DFT results

1. zincblende gallium phosphide (F$\bar{4}$3m, No. 216), pair made of a magnesium dopant on a gallium site and the gallium vacancy (Mg$_{\mathrm{Ga}}$–V$_{\mathrm{Ga}}$), charge -2, atom: Ga with 4 P at 2.35 to 2.66 Å, 3.6 Å from the defect: r²SCAN ground-state partial charge on gallium from Bader analysis 0.78 e, change in Ga Bader charge relative to the perfect crystal -0.02 e